DFT results

With r2SCAN+rVV10, we obtain for the band of the N-H stretch of weakly hydrogen-bonded NH bonded to Ru and Si (one mode per cell) at the reacting site after the step N-H* + RuCp2 → N-Ru(C5H5)* + CpH on β-Si₃N₄(0001) with surface densities of 6.0 nm⁻² for NH₂ and 6.0 nm⁻² for NH (simulation cell of 1.5 nm²) (remark: such values missed their lab check in r2SCAN+rVV10; the product may have lower forms; rough for a hydrogen-bonded group) a ν_anh (Morse estimate) of 3367 1/cm.
With r2SCAN+rVV10, we obtain for the band of the O-H stretch of weakly hydrogen-bonded OH bonded to Si (the lower in wavenumber of 2 such; one mode per cell) at the reacting site before the step O-H* + Hf(MeCp)2Me(OMe) → O-Hf(MeCp)2(OMe)* + CH4 on (101)-oriented alpha-cristobalite SiO₂ with 4.9 Q3 Si-OH surface sites per nm² (simulation cell of 1.6 nm²) (remark: such values missed their lab check in r2SCAN+rVV10; rough for a hydrogen-bonded group) a ν_anh (Morse estimate) of 3500 1/cm.
With r2SCAN+rVV10, we obtain for the band of the S-H stretch of hydrogen-bonded SH2 bonded to Zn (the higher in wavenumber of 2 such; one mode per cell) on zinc-blende ZnS(110), with one H2S for each top Zn, a third of them split into SH and H (1.2 nm² cell) (remark: rough for a hydrogen-bonded group) a ν_anh (Morse estimate) of 2079 1/cm.